First-principles data

## TiNbGeSi₃ (100) surface (C2), 8.4 Å thin film
DFT-r2SCAN results
remark: doubtful: it includes the strain energy of another functional's geometry
surface energy: 1.88 J/m2

## Hf₅NbC₆ (P3̄m1), neutral Hf vacancy (VHf) (site 3 of 3), 48-atom cell, chemical potentials of the pure elements
DFT-PBEsol results
energy of formation: 8.56 eV

## w-aluminum nitride (112̄0) surface, 6.2 Å thin film
DFT-PBEsol results
theoretical energy band gap: 2.81 eV
observed: bulk AlN (hexagonal, P63mc): band gap 6.28 eV (0 K)

## bismuth phosphide (R3m)
DFT-PBEsol results
mean atomic volume: 24.7 Å^3/atom

## Ba₃ZrHf₂O₉ (P4/mmm), substitutional Fe impurity at the Hf site (FeHf), 1 out of 4
DFT-PBEsol results
unit-cell parameter a: 4.142 angstrom
c lattice constant: 12.28 angstrom
⟨d⟩ from the doped site to its 6 NNs: 1.982 angstrom
relative variation of the volume per atom: -2.783 %

## HfTaW2O8 (P-1)
DFT-PBEsol results
mean atomic volume: 11.6 Å^3/atom

## Ta₄WC₅ (Immm)
DFT-PBEsol results
unit-cell parameter a: 3.127 angstrom
lattice parameter b: 4.417 angstrom
c lattice constant: 15.65 angstrom
ρ: 14.87 g cm⁻³
average nearest-neighbor distance: 2.205 angstrom
minimum nearest-neighbour distance: 2.198 angstrom

## willemite-II silicon nitride, substitutional Al impurity at the Si site (AlSi), 1 out of 12
DFT-PBE results
unit-cell parameter a: 6.521 angstrom
⟨d⟩ from the doped site to its 4 NNs: 1.869 angstrom
relative variation of the volume per atom: 1.543 %